DFT results

At the DFT-HSE06 level, Rb2CaBr4 in I4/mmm shows an average electron effective mass of 0.39 m₀.
According to r²SCAN+rVV10, WOBr4 (tungsten tetrabromide oxide) in I4, No. 79 ((001) biaxial strain, ε = -1.5%) has an average electron effective mass of 0.94 m₀.
According to DFT-PBEsol, tantalum molybdenum oxide (Ta2MoO8) in Cmm2, No. 35 ((100)-plane biaxial strain: +2.4%, cell clamped out of plane) (remark: doubtful) has an average electron effective mass of 4.24 m₀.
According to DFT-r2SCAN, scandium indium sulfide (ScIn3S6) in R32, No. 155 (R32-ordered, unlike-pair fraction 50%) has an average electron effective mass of 0.19 m₀.